Computed values

monoclinic Zn7Cd7CuGdTe8Se8 (Cm, no. 8) / r2SCAN+rVV10 (remark: the magnetic order is undecided) / net magnetic moment μ 0.2 μB/atom
cubic PdMg2Li(311) slab (Fm-3m, no. 225) / r²SCAN / work function Φ 3.1 eV
tetragonal PbSrS2 (I41/amd, no. 141) / r2SCAN+rVV10 / density 5.57 g/cc / decomposition energy ΔE_d (compound minus competing phases) 7 meV atom⁻¹ / cohesive energy 4.38 eV per atom
orthorhombic HgB4O7(010) slab (Pmn21, no. 31) / r²SCAN / surface formation energy 0.9 J m⁻²
orthorhombic Co2BeO4 (Pnma, no. 62) / HSE / enthalpy of formation -1.8 eV per atom
tetragonal B4AsP3 (I-42m, no. 121) / r²SCAN / density 3.61 g/cc / decomposition energy ΔE_d (compound minus competing phases) 14 meV atom⁻¹ / cohesive energy 5.09 eV per atom
Ba21OSe6S8F12 (Cm) / r²SCAN / V/N 29 Å³ per atom
ZnInAsSe3 (Pmn21) / r2SCAN+rVV10 / density 5.12 g/cc / decomposition energy ΔE_d (compound minus competing phases) 207 meV atom⁻¹ / cohesive energy 2.95 eV per atom
α-Sr2CuB2O6 / r²SCAN / density 4.36 g/cc / decomposition energy ΔE_d (compound minus competing phases) -4 meV atom⁻¹ / cohesive energy 5.98 eV per atom
cubic Cr4AlCuTe8 (F-43m, no. 216) / r²SCAN / V/N 26 Å³ per atom
orthorhombic ZrSr3F10 (Cmcm, no. 63) / r²SCAN / density 4.67 g/cc / decomposition energy ΔE_d (compound minus competing phases) 2 meV atom⁻¹ / cohesive energy 5.62 eV per atom
Rb13K4CuC18O18N18 (C2) / r²SCAN / depth of the in-gap state of the self-trapped hole 3.21 eV / self-trapping energy E_ST of a hole 1.63 eV